[HSE06 on r2SCAN geometries] underdense amorphous InGaZnO4 of density 5.24 g/cm³, H atom (neighbours Ga at 1.59 Å (which has 4 O); nearest O at 2.83 and 2.85 Å) at an O vacancy holding one H (charge 0; as H on metal; the missing O was bonded to 2 Ga and 1 Zn; nearest metals Ga at 1.8 Å, Ga at 2.0 Å, Zn at 2.3 Å, In at 3.4 Å and In at 3.9 Å) (remark: not checked against measurements; a learned potential made the glass; it may ionize in a larger cell; this form is never the stable one in HSE06): ¹H a_iso = 58.7 MHz, A_min(¹H) (hyperfine principal value of smallest magnitude) = 51.5 MHz, intermediate-magnitude principal value of the ¹H hyperfine tensor = 53.4 MHz, principal ¹H hyperfine coupling constant of greatest magnitude = 71.2 MHz